Simulation summary

## YScN2 [C2/m]
PET-MAD-S 1.6 (machine-learned potential) results
lowest optical phonon at the zone centre (negative if imaginary): 137.0 cm⁻¹

## NbWGe2Si2 [C2/m]
SevenNet-l3i5 (machine-learned potential) results
lowest optical phonon at the zone centre (negative if imaginary): 123.5 cm⁻¹

## Mg-Sn compound Mg7Sn [#139]
MACE-MPA-0 (machine-learned potential) results
lowest optical phonon at the zone centre (negative if imaginary): 79.06 cm⁻¹

## Ir-Co-Pt compound Ir3Co4Pt [#99]
DFT (PBEsol) results
lowest optical phonon at the zone centre (negative if imaginary): 65.27 cm⁻¹

## yttrium niobium silicide (YNbSi) [#129]
DFT (PBEsol) results
lowest optical phonon at the zone centre (negative if imaginary): 126.5 cm⁻¹

## Pt-Cu compound Pt3Cu2 [#166]
MEAM (force field) results
lowest optical phonon at the zone centre (negative if imaginary): 42.06 cm⁻¹

## LaHfSbO6 [#149]
SevenNet-l3i5 (machine-learned potential) results
lowest optical phonon at the zone centre (negative if imaginary): 94.72 cm⁻¹

## Hf-Rh-Cu compound Hf4RhCu [#123]
PET-OMAD-S (machine-learned potential) results
lowest optical phonon at the zone centre (negative if imaginary): 57.13 cm⁻¹

## Ge5S2Se2Te [#160]
DFT (PBEsol) results
lowest optical phonon at the zone centre (negative if imaginary): 44.91 cm⁻¹

## barium copper phosphide (BaCu4P2) [#12]
DFT-LDA results
lowest optical phonon at the zone centre (negative if imaginary): 84.25 cm⁻¹

## La-Ag-In compound La5AgIn4 [#123]
DFT (PBEsol) results
lowest optical phonon at the zone centre (negative if imaginary): 33.17 cm⁻¹

## hafnium zirconium niobium nitride (Hf2ZrNbN4) [#166]
PET-OMat-S (machine-learned potential) results
lowest optical phonon at the zone centre (negative if imaginary): 84.57 cm⁻¹

## PtGeTe [Pca21]
DFT (PBEsol) results
lowest optical phonon at the zone centre (negative if imaginary): 84.49 cm⁻¹

## Ba-Pt-In compound BaPt2In [#194]
DFT (PBEsol) results
lowest optical phonon at the zone centre (negative if imaginary): 23.82 cm⁻¹

## ZrPd7As2 [I4/mmm]
DFT (PBEsol) results
lowest optical phonon at the zone centre (negative if imaginary): 73.78 cm⁻¹

## Zr-Pt-Zn compound ZrPtZn2 [#216]
SevenNet-l3i5 (machine-learned potential) results
lowest optical phonon at the zone centre (negative if imaginary): 55.34 cm⁻¹

## Y-Pd-Zn compound Y3PdZn2 [#123]
MACE-MPA-0 (machine-learned potential) results
lowest optical phonon at the zone centre (negative if imaginary): 61.30 cm⁻¹

## Nb4SiBi2 [#140]
DFT (PBEsol) results
lowest optical phonon at the zone centre (negative if imaginary): 59.15 cm⁻¹

## Ba2CdAsBi [#36]
PET-MAD-S 1.6+D3(BJ) (machine-learned potential) results
lowest optical phonon at the zone centre (negative if imaginary): 38.89 cm⁻¹

## Pt-Pd-Ni compound PtPdNi2 [#166]
DFT (PBEsol) results
lowest optical phonon at the zone centre (negative if imaginary): 67.11 cm⁻¹

## GaAl3N2P2 [#8]
PET-OMAD-S (machine-learned potential) results
lowest optical phonon at the zone centre (negative if imaginary): 95.82 cm⁻¹

## Ti-Pt-Cu compound Ti2Pt3Cu3 [#155]
DFT (PBEsol) results
lowest optical phonon at the zone centre (negative if imaginary): 55.16 cm⁻¹

## Nb-Ru-Zn compound Nb4Ru5Zn [#123]
DFT (PBEsol) results
lowest optical phonon at the zone centre (negative if imaginary): 58.06 cm⁻¹

## Sc2SbBi [#57]
PET-OMat-S (machine-learned potential) results
lowest optical phonon at the zone centre (negative if imaginary): 46.58 cm⁻¹